First-principles data

BEEF-vdW gives Ti_{W} (q = 0) in trigonal TiWP₂ (space group P3̄m1, #164) (36-atom cell) a DOS within ~0.4 eV of EF of 0.509 states/eV per atom.